First-principles data

We ran r2SCAN+rVV10//rev-vdW-DF2 on the reaction CH3C(CH2)NC(CH3)NC(CH2)CH2* + O* → CH3C(CH)NC(CH3)NC(CH2)CH2* + OH* on Cu(111) (remark: not checked against measurements) and found that its reaction energy (each species adsorbed separately) is -0.25 eV.